According to MACE-MPA-0 (machine-learned potential), AgCu2AsS4 (Pmn21) has a volume of 20 Å³/atom.
According to HSE, Ag2Sc3Mg (P4/mmm) has a volume of 21 Å³/atom.
According to MACE-MPA-0 (machine-learned potential), SnThRbCsS4 (P2/m) has a volume of 31 Å³/atom.
According to GFN1-xTB (tight binding), Al2In3P5 (I-4m2) (under biaxial strain of -2% in the (001) plane) has a volume of 24 Å³/atom.